Q: What does DFT-r2SCAN give for Al at an interstitial site in hafnon (HfSiO4)?
A: The shortest Al–O bond length, q = +3 is 1.82 Å and the shortest Al–O bond length, q = +1 is 1.69 Å.